formula; space group; functional; result
BaFeCl4; I4122; HSE06; maximum magnitude of the atomic-sphere moment μ(Fe) 3.51 μ_B
K2NbBr2Cl4; C2/m; HSE06; maximum magnitude of the atomic-sphere moment μ(Nb) 0.64 μ_B
TlBiMn2O6; R3; HSE06; maximum magnitude of the atomic-sphere moment μ(Mn) 4.01 μ_B
Fe2GaO2(BO3); Pbam; HSE06; "maximum magnitude of the atomic-sphere moment μ(Fe) 3.42 μ_B; maximum magnitude of the atomic-sphere moment μ(O) 0.10 μ_B"